CeSi₅ (Immm)
functional: r²SCAN
shortest Si–Si bond length: 2.36 angstrom
distance between the nearest cerium and silicon atoms: 3.02 angstrom

VBO₄ (I4̄)
functional: HSE
theoretical minimum direct energy gap: 4.50 eV
theoretical band gap in the presence of spin-orbit coupling: 4.49 eV

Zn₂IrSr₂ (C2/m)
functional: r²SCAN
N(E_F) with SOC: 0.46 per eV per atom

Ga₅CuCo₆ (Immm)
functional: r²SCAN
Fermi-level DOS projected onto Co 3d orbitals (per eV per Co atom): 0.57
Fermi-level DOS projected onto Cu 3d orbitals (per eV per Cu atom): 0.27
Fermi-level DOS projected onto Ga 4s orbitals (per eV per Ga atom): 0.008
Fermi-level DOS projected onto Ga 4p orbitals (per eV per Ga atom): 0.087

Al₃Zn₂Ag₆ (R3̄m)
functional: r²SCAN
V/N: 16 Å³/atom

Ni₂TmB₂C (I4/mmm)
functional: r²SCAN
avg. Im ε_inter for λ from 800 to 2500 nm: 19

In₃PtY₃Ge₂ (P6̄2m)
functional: r²SCAN
ρλ product along the least favorable axis: 25.0 ×10⁻¹⁶ Ω m²

Sn2Sb2Te4S (P-3m1)
functional: r2SCAN+rVV10
shear modulus μ: 23.2 GPa
Young's modulus: 57.4 GPa
ν: 0.23
calculated density: 6.17 g/cm³
B: 34.5 GPa
universal anisotropy index (5G_V/G_R + K_V/K_R − 6): 1.4

Ir₂NiCr (I4/mmm)
functional: r²SCAN
principal component of the electric field gradient at the chromium site: -3.70 ×10²¹ V/m²
EFG asymmetry parameter η at the Cr site: 0.00
abs(C_Q) for Cr: 13.4 MHz
max. NQR freq. (Cr): 6.72 MHz
principal component of the electric field gradient at the nickel site: -2.96 ×10²¹ V/m²
EFG asymmetry parameter η at the Ni site: 0.00

Au₂Pt₅La₄ (P2/m)
functional: r²SCAN
position of the reflectivity dip: 570 nm
reflectivity at the dip wavelength: 38 %

NpNaRb₂O₄ (P2/m)
functional: r²SCAN
E above hull: 0.0 meV/atom
cohesive energy (E_coh): 4.73 eV/atom
calculated density: 5.99 g/cm³
ΔE_f with SOC: -2.458 eV/atom

K2NiRh2Se6 (C2/m)
functional: r2SCAN shifted to the HSE06 gap
static index of refraction (electronic only): 3.45
electronic dielectric constant: 11.9
refractive index n (λ = 589 nm): 2.14
double refraction at long wavelengths: 1.022
Δn at 589 nm: 0.292
absorption threshold for vertical transitions at α = 1 μm⁻¹: 1.31 eV

NH₅AlBP₂O₉ (P2₁/c)
functional: r²SCAN
band-gap shift per unit pressure: 104 meV/GPa
theoretical slope of E_g versus the natural logarithm of volume: -4.64 eV
theoretical dE_g^dir/d ln V: -4.64 eV
B: 44.7 GPa

La₄As₂O₄S₅ (P1)
functional: r²SCAN
band gap E_g neglecting spin-orbit coupling (r2SCAN): 2.04 eV

Zr₄Sc₅N₁₀ (C2/m)
functional: r²SCAN
single-crystal elastic constant C46: -4.3 GPa

BiSnP (C2/m)
functional: r2SCAN+rVV10
Sn 5s electron count per atom (filled states): 1.6
occupied Sn 5s band centre relative to E_F: -6.77 eV
Sn 5p electron count per atom (filled states): 2.3
occupied Sn 5p band centre relative to E_F: -3.43 eV
Bi 6s electron count per atom (filled states): 1.9
occupied Bi 6s band centre relative to E_F: -10.87 eV